Within optB86b-vdW, a freestanding sheet of trigonal ZrSeTe (P3m1) (4L) is found to have a density of states within about 0.2 eV of the Fermi energy of 0.256 states/eV per atom.
Within PBEsol, the (010) face of orthorhombic Nb2W3 intermetallic (Fmmm) (film 4.5 angstroms in thickness) is found to have a density of states within about 0.2 eV of the Fermi energy of 1.171 states/eV per atom.